Calculated properties

Compound  Space group  Case  Theory  Remark  Isotropic ⁹¹Zr hyperfine coupling a [MHz]
monoclinic ZrO2  P21/c  Al on Zr's site next to interstitial H, charge -1, spin 1/2, about C1 symmetry, nucleus: Zr with 7 O at 2.08 to 2.25 Å, 3.31 Å from the atom with the most spin  r²SCAN on HSE06 geometries  hardly checked against measurements for such a metal; this charge is never the stable one; much of the isotropic part may be the PAW potential's error; the isotropic part is numerically unsure by about 3 MHz; the orbital term is left out, and may be large; the isotropic part lacks core polarization; in a test radical the isotropic part was over 25% off the all-electron value  21.6